First-principles data

Rh4MgSr2As3 [C222], Sn on the As site (Sn_As) (4-fold site), 1 in 9 by r2SCAN => DOS near EF (about ±0.4 eV) 0.459 states/eV per atom
C15 NbCr2 [Fd-3m], Sn substituting for Nb, 1 in 8 by rev-vdW-DF2 => DOS near EF (about ±0.4 eV) 0.995 states/eV per atom
GaZn3Pt4 [C2/m], Tl on the Ga site (Tl_Ga), 1 in 4 by HSE03 => DOS near EF (about ±0.4 eV) 0.188 states/eV per atom
Bi5Ca8S [I-4], Pb on the Bi site (Pb_Bi) (site 1 of 2), 1 in 10 by vdW-DF3-opt2 => DOS near EF (about ±0.4 eV) 0.372 states/eV per atom